DFT results

| compound | symmetry | method | result |
|---|---|---|---|
| triclinic Ag5Au3S4 | P1, triclinic | r2SCAN shifted to the HSE06 gap | refractive index at 589 nm (at 42° from a) 3.39; refractive index at 589 nm (at 18° from c) 3.55; refractive index at 589 nm (at 42° from b) 3.90 |
| rhombohedral LuNb3(PO4)6 | R3, rhombohedral | r2SCAN shifted to the HSE06 gap | refractive index at 589 nm (across c) 1.81; refractive index at 589 nm (along c) 1.80 |
| monoclinic InVTe3 | P2_1/m, monoclinic | r2SCAN+rVV10 shifted to the HSE06 gap | refractive index at 589 nm (nearly perpendicular to the ab plane) 3.54; refractive index at 589 nm (along b) 3.65; refractive index at 589 nm (at 9° from a) 4.15 |
| orthorhombic YMnInTe3 | Cmcm, orthorhombic | r2SCAN+rVV10 shifted to the HSE06 gap | refractive index at 589 nm (along a) 4.06; refractive index at 589 nm (along b) 3.75; refractive index at 589 nm (along c) 3.95 |